a-Sb58Te42 / r²SCAN+rVV10 (remark: a learned potential made the glass) / dens.: 6.03 g/cm^3
amorphous As31Ge5Se64 / r²SCAN+rVV10 (remark: a learned potential made the glass) / mass density ρm: 4.334 g/cm^3 / Young modulus: 14.236 GPa / ⟨CN⟩: 2.420 / mean bond distance: 2.413 Å / formation energy per atom: -0.058 eV/atom